DFT results

## PbTiBr6, two-dimensional (2D) nanosheet, uniaxially strained by +3.2% along a shortest lattice vector
HSE06 results
electron affinity: 4.81 eV

## GeBrI, two-dimensional (2D) nanosheet
HSE06@PBE results
remark: doubtful
electron affinity: 3.67 eV

## WS2, sheet
HSE06 results
electron affinity: 3.59 eV

## ScAsSe2Te, sheet
MS2 results
remark: doubtful
electron affinity: 4.27 eV

## stannous selenide (SnSe), two-dimensional (2D) nanosheet
PBEsol results
remark: doubtful: the k-points may have missed a band edge, or a crossing of bands
electron affinity: 3.48 eV

## InGaS2, two-dimensional (2D) nanosheet
revTPSS results
remark: doubtful
electron affinity: 4.30 eV

## V2MoReSeS7, two-dimensional (2D) nanosheet
r²SCAN results
remark: doubtful
electron affinity: 5.14 eV

## lead monoselenide (PbSe), two-dimensional (2D) nanosheet, ΔL/L_0 = +1% along the in-plane direction orthogonal to a shortest lattice vector, other dimensions clamped
HSE06 results
electron affinity: 3.05 eV

## GeSb2Se4, sheet
PBEsol results
remark: doubtful
electron affinity: 4.78 eV

## WMoS4, sheet, +1.5% uniaxial strain along a shortest lattice vector, other dimensions held
PBE results
electron affinity: 4.21 eV

## MoS2, sheet, +1.2% biaxial strain in its plane
RPBE results
electron affinity: 4.41 eV

## Sn3SSe5, two-dimensional (2D) nanosheet, biaxial strain ε_∥ = +1%
PBEsol results
remark: doubtful
electron affinity: 5.26 eV

## GST-124 (GeSb2Te4), two-dimensional (2D) nanosheet
HSE06@PBE results
remark: doubtful
electron affinity: 4.39 eV

## SnPtSe4, two-dimensional (2D) nanosheet, biaxial strain ε_∥ = +0.5%
PBEsol results
electron affinity: 4.65 eV

## arsenious sulfide (As2S3), two-dimensional (2D) nanosheet
PBEsol+D3(BJ) results
electron affinity: 3.49 eV

## Hf2ZrSnS8, two-dimensional (2D) nanosheet
PBEsol results
electron affinity: 5.61 eV

## PbSnO2, two-dimensional (2D) nanosheet, ΔL/L_0 = +2% along the in-plane direction orthogonal to a shortest lattice vector, other dimensions clamped
PBE results
electron affinity: 2.26 eV

## Hf2ZrS2Se4, two-dimensional (2D) nanosheet, biaxial strain ε_∥ = +1%
PBE results
electron affinity: 5.05 eV

## SnGeSe2, two-dimensional (2D) nanosheet, biaxial strain ε_∥ = +3%
r2SCAN+rVV10 results
electron affinity: 3.86 eV

## WMoSe4, two-dimensional (2D) nanosheet
HSE06 results
electron affinity: 3.51 eV

## AlIn4GaTe3Se3, two-dimensional (2D) nanosheet, biaxial strain ε_∥ = -0.75%
rSCAN results
remark: doubtful
electron affinity: 3.75 eV

## Sn2ZrPtS4Se4, two-dimensional (2D) nanosheet, +0.75% in-plane uniaxial strain perpendicular to the shortest lattice vector
PBE0@PBE results
electron affinity: 5.00 eV

## SnGePCl, two-dimensional (2D) nanosheet, biaxial strain ε_∥ = +1.5%
LAK results
electron affinity: 4.31 eV

## Bi2S3, sheet
HSE06@PBE results
electron affinity: 5.18 eV

## TiSnS4, two-dimensional (2D) nanosheet, keeping the ZrSnS4 lattice
r²SCAN results
electron affinity: 6.38 eV

## zirconium nitride bromide (ZrNBr), two-dimensional (2D) nanosheet
PW91 results
electron affinity: 4.61 eV

## TlGaSSe, two-dimensional (2D) nanosheet
PBE+D3(BJ) results
remark: doubtful
electron affinity: 4.69 eV

## Hf2Sn2TeS3Se4, two-dimensional (2D) nanosheet
PBEsol results
electron affinity: 5.78 eV

## GeSb2SeTe3, two-dimensional (2D) nanosheet, uniaxially strained by +0.5% along a shortest lattice vector
PBEsol results
remark: doubtful
electron affinity: 4.82 eV

## Bi2Te3, sheet, +2% biaxial strain in its plane
PW91 results
electron affinity: 4.74 eV

## TiHf2S4Se2, two-dimensional (2D) nanosheet
PBE results
electron affinity: 5.39 eV

## lead(II) selenite (PbSeO3), two-dimensional (2D) nanosheet, biaxial strain ε_∥ = -1.5%
r2SCAN+SOC results
electron affinity: 2.19 eV